DFT results

Task: estimate the r2SCAN on HSE06 geometries result for a H–Al defect pair (H_i–Al_Si) in low quartz (silica) (charge +1, spin 1/2, about C1 symmetry, nucleus: O with 2 Si at 1.59 to 1.63 Å, 2.62 Å from the atom with the most spin) (remark: HSE06, which gave the structure, may spread the hole too far; in a test radical the isotropic part was over 25% off the all-electron value).
Answer: isotropic ¹⁷O hyperfine constant A_iso -2.53 MHz and b(¹⁷O) in A∥ = a + 2b -5.78 MHz

Q: What does DD-PBE0 on HSE06 geometries give for a vacancy–Al defect pair (V_O–Al_Hf) in monoclinic hafnium oxide (charge +2, spin 1/2, on the O site with 3 Hf at a mean 2.08 Å, about C1 symmetry, nucleus: O with 1 Al at 1.85 Å and 2 Hf at 2.08 to 2.18 Å, 2.39 Å from the atom with the most spin)?
A: The isotropic ¹⁷O hyperfine constant A_iso is -31.6 MHz, the b(¹⁷O) in A∥ = a + 2b is -20.3 MHz, the ¹⁷O quadrupole coupling constant is -2.55 MHz and the local spin population from Voronoi analysis is 0.120 electrons.